Calculated properties

| formula | space group | functional | result |
|---|---|---|---|
| Y6InBiO2 | Fm-3m | DFT-HSE06 | bulk modulus K 84 GPa |
| InAlSe3 | Cc | DFT-HSE06 | volume per atom 28.0 Å³/atom |